First-principles data

[r2SCAN+D3(BJ)] tetragonal Mg5Zr4 (I4/mmm, no. 139), biaxially strained by +2% in the (110) plane, cell otherwise fixed: near-Fermi-level density of states (DOS, window half-width ≈ 0.2 eV) = 0.610 states/eV per atom, strain energy Es = 7.647 meV per atom, mean in-plane normal stress in the tension-positive convention = 2.647 GPa
[DFT-HSE06] trigonal Pd2Zn3 (P-3m1, no. 164), biaxially strained by +3% in the (0001) plane, cell otherwise fixed: near-Fermi-level density of states (DOS, window half-width ≈ 0.2 eV) = 0.266 states/eV per atom
[TASK] tetragonal MnFe5Al4 (P4/mmm, no. 123): near-Fermi-level density of states (DOS, window half-width ≈ 0.2 eV) = 0.914 states/eV per atom, spin polarization ratio near the Fermi energy = -60.85 %, largest on-site spin moment = 2.945 μB
[rev-vdW-DF2] monoclinic Ge2S2SeTe (Pm, no. 6), +1.5% (100) biaxial strain: near-Fermi-level density of states (DOS, window half-width ≈ 0.2 eV) = 0.320 states/eV per atom, mean in-plane normal stress in the tension-positive convention = 1.853 GPa
[DFT-r2SCAN] CaLaCu2Si4 (Amm2): near-Fermi-level density of states (DOS, window half-width ≈ 0.2 eV) = 0.307 states/eV per atom
[DFT-HSE06] tetragonal Sr3Ga (P4/mmm, no. 123): near-Fermi-level density of states (DOS, window half-width ≈ 0.2 eV) = 0.604 states/eV per atom, mean magnitude of the group velocity on the Fermi surface = 4.130 10⁵ m/s
[DFT-HSE06] trigonal Sn6SiC (P3m1, no. 156): near-Fermi-level density of states (DOS, window half-width ≈ 0.2 eV) = 0.167 states/eV per atom
[AM05] rhombohedral ScCuAl4Ge2 (R-3m, no. 166): near-Fermi-level density of states (DOS, window half-width ≈ 0.2 eV) = 0.199 states/eV per atom
[MS-B86bl] monoclinic WSn2S6 (C2/m, no. 12), [010] axis strained uniaxially by +2%: near-Fermi-level density of states (DOS, window half-width ≈ 0.2 eV) = 0.473 states/eV per atom
[LAK] tetragonal TiRuAl5 (P4/mmm, no. 123), biaxially strained by -3% in the (001) plane, cell otherwise fixed: near-Fermi-level density of states (DOS, window half-width ≈ 0.2 eV) = 0.332 states/eV per atom
[HSE12s] tetragonal PdNiInSn (P4mm, no. 99), -3.6% strain along [001], no Poisson relaxation: near-Fermi-level density of states (DOS, window half-width ≈ 0.2 eV) = 0.255 states/eV per atom, mean magnitude of the group velocity on the Fermi surface = 9.482 10⁵ m/s
[HSE12s+SOC] tetragonal TaIr3Al2 (P4/mmm, no. 123), at 20 gigapascals: near-Fermi-level density of states (DOS, window half-width ≈ 0.2 eV) = 0.219 states/eV per atom
[DFT-PBEsol] tetragonal NiBiNO (P4/nmm, no. 129), at 3 gigapascals: near-Fermi-level density of states (DOS, window half-width ≈ 0.2 eV) = 0.253 states/eV per atom
[DFT-PBEsol] cubic ZnRhTe (F-43m, no. 216), -1.2% (110) biaxial strain: near-Fermi-level density of states (DOS, window half-width ≈ 0.2 eV) = 0.456 states/eV per atom, mean magnitude of the group velocity on the Fermi surface = 6.308 10⁵ m/s, strain energy Es = 2.336 meV per atom, mean in-plane normal stress in the tension-positive convention = -1.539 GPa
[DFT-r2SCAN] HfNi2Al5 (I4/mmm), -3% biaxial strain in the (001) plane: near-Fermi-level density of states (DOS, window half-width ≈ 0.2 eV) = 0.259 states/eV per atom, strain energy Es = 22.76 meV per atom, mean in-plane normal stress in the tension-positive convention = -8.939 GPa
[r2SCAN+SOC] hexagonal BaRh3Sn2 (P6/mmm, no. 191), -3% (11-20) biaxial strain (remark: doubtful): near-Fermi-level density of states (DOS, window half-width ≈ 0.2 eV) = 0.291 states/eV per atom, strain energy Es = 29.80 meV per atom
[DFT-r2SCAN] monoclinic TaAu6Ni2 (C2/m, no. 12), keeping the TaPt6Ni2 lattice: near-Fermi-level density of states (DOS, window half-width ≈ 0.2 eV) = 0.343 states/eV per atom
[DFT-HSE06] monoclinic Y4Ru4Ga (C2/m, no. 12): near-Fermi-level density of states (DOS, window half-width ≈ 0.2 eV) = 0.524 states/eV per atom
[DFT-r2SCAN] B19 VPt, at 10 gigapascals: near-Fermi-level density of states (DOS, window half-width ≈ 0.2 eV) = 0.916 states/eV per atom, mean magnitude of the group velocity on the Fermi surface = 3.404 10⁵ m/s
[DFT-r2SCAN] tetragonal Ni4InSn2Sb (I4/mmm, no. 139): near-Fermi-level density of states (DOS, window half-width ≈ 0.2 eV) = 0.635 states/eV per atom
[DFT (LDA)] trigonal Ni2Ag2In5Bi (P3m1, no. 156), at 2 gigapascals (remark: doubtful): near-Fermi-level density of states (DOS, window half-width ≈ 0.2 eV) = 0.474 states/eV per atom
[DFT-PBEsol] orthorhombic V5Co (Cmmm, no. 65), -0.75% (001) biaxial strain: near-Fermi-level density of states (DOS, window half-width ≈ 0.2 eV) = 0.957 states/eV per atom, strain energy Es = 1.325 meV per atom, mean in-plane normal stress in the tension-positive convention = -1.897 GPa
[DFT (LDA)] rhombohedral Rh2CoPtAl4 (R-3m, no. 166), +1% (0001) biaxial strain: near-Fermi-level density of states (DOS, window half-width ≈ 0.2 eV) = 0.609 states/eV per atom, spin polarization ratio near the Fermi energy = 9.25 %, largest on-site spin moment = 0.459 μB
[DFT-r2SCAN] tetragonal Sr2Pt3ZnGe4 (P-4m2, no. 115): near-Fermi-level density of states (DOS, window half-width ≈ 0.2 eV) = 0.388 states/eV per atom